Calculations on SnHfPb2O6 (space group P4/m) (-1.5% biaxial strain in the (001) plane) with DFT-PBEsol yield a strain energy E_s of 5.874 meV per atom and an average of the two in-plane principal stresses (tension taken as positive) of -4.528 GPa. Calculations on a sheet of W2MoS6 (+2.4% uniaxial strain in its plane, at right angles to a shortest lattice vector, other dimensions held) with DFT-PBE yield a strain energy E_s of 7.306 meV per atom and a 2D uniaxial stress σ (positive in tension) of 3.250 N/m. Calculations on corundum-type Ta2Mg4O9 (+3% biaxial strain in the (11-20) plane, other dimensions held) with DFT-r2SCAN (remark: doubtful) yield a strain energy E_s of 20.68 meV per atom. Calculations on Li2F (space group P-3m1) (-1.6% uniaxial strain along [11-20]) with PET-OMAD-S (machine-learned potential) yield a strain energy E_s of 0.763 meV per atom and a longitudinal stress in uniaxial tension (+) or compression (−) of -1.349 GPa.